First-principles data

r²SCAN run on Pt₃Pd₂Sr (P6/mmm), neutral point defect V_Pd finished: net moment change per monovacancy (ΔM_vac) = 0.00 μ_B
r²SCAN run on MnCuCs₂Se₂S₂ (Fdd2), neutral point defect V_Cu finished: net moment change per monovacancy (ΔM_vac) = 1 μ_B
r²SCAN run on AlB₁₂C₆N₁₀ (Amm2), neutral point defect V_N finished: net moment change per monovacancy (ΔM_vac) = 0.79 μ_B
r²SCAN run on LiTaB₂O₆ (R3̄), neutral point defect V_O finished: net moment change per monovacancy (ΔM_vac) = 0.00 μ_B
r²SCAN run on Lu15Co19Ni14 (R3m), neutral Ni vacancy finished: net moment change per monovacancy (ΔM_vac) = -0.26 μ_B
r²SCAN run on CuAl3O6 (P-1), neutral O vacancy finished: net moment change per monovacancy (ΔM_vac) = 2 μ_B
r2SCAN+rVV10 run on CuY₂CsTeSe₃ (Cmcm), neutral point defect V_Te finished: net moment change per monovacancy (ΔM_vac) = 0.00 μ_B
r2SCAN+rVV10 run on VCuK₂Se₄ (Fddd), neutral point defect Vac_Cu finished: net moment change per monovacancy (ΔM_vac) = 0.00 μ_B
r2SCAN+rVV10 run on Sr4AcAsSe4 (P4/nmm), neutral Se vacancy (remark: unsure) finished: net moment change per monovacancy (ΔM_vac) = 0.00 μ_B
r²SCAN run on NbZrBa₂O₆ (P3̄), neutral point defect V_Zr finished: net moment change per monovacancy (ΔM_vac) = 0.00 μ_B
r²SCAN run on Pb2Gd2O7 (Fd-3m), neutral O vacancy finished: net moment change per monovacancy (ΔM_vac) = 0.00 μ_B
r2SCAN+rVV10 run on K2AgBi (Cmcm), neutral Ag vacancy finished: net moment change per monovacancy (ΔM_vac) = 1 μ_B
r2SCAN+U run on double perovskite OsBa₂LiO₆, neutral point defect V_O finished: net moment change per monovacancy (ΔM_vac) = 2 μ_B
r²SCAN run on CsAlGeO4 (Pma2), neutral O vacancy finished: net moment change per monovacancy (ΔM_vac) = 0.00 μ_B
r2SCAN+U run on NiCaO₂ (R3̄m), neutral point defect V_Ni finished: net moment change per monovacancy (ΔM_vac) = 4 μ_B
r2SCAN+rVV10 run on In₅Zn₂Ag₄Tl₄Li₅S₂₀ (I4̄), neutral point defect V_Ag finished: net moment change per monovacancy (ΔM_vac) = 0.00 μ_B
r2SCAN+D4 run on GeSe (Ama2), neutral point defect V_Se finished: net moment change per monovacancy (ΔM_vac) = 0.00 μ_B
r²SCAN run on Ni₂Sr₂BN₃ (P4/mmm), neutral point defect V_N finished: net moment change per monovacancy (ΔM_vac) = -4.01 μ_B
r²SCAN run on InZr3N2 (P63/mmc), neutral N vacancy finished: net moment change per monovacancy (ΔM_vac) = 0.00 μ_B
r²SCAN run on Nb₃Zr₁₃N₁₆ (P6̄m2), neutral point defect V_N finished: net moment change per monovacancy (ΔM_vac) = 0.00 μ_B
r2SCAN+rVV10 run on In4Sb3Se (I-42m), neutral In vacancy finished: net moment change per monovacancy (ΔM_vac) = 0.00 μ_B
r²SCAN run on Ta₃Ni₅O₁₂ (P1), neutral point defect V_O finished: net moment change per monovacancy (ΔM_vac) = 0.00 μ_B
r²SCAN run on GaAuSc₂ (Fm3̄m), neutral point defect V_Ga finished: net moment change per monovacancy (ΔM_vac) = 0.00 μ_B
r²SCAN run on W₂Y₄CaO₁₂ (C2/m), neutral point defect V_W finished: net moment change per monovacancy (ΔM_vac) = 0.00 μ_B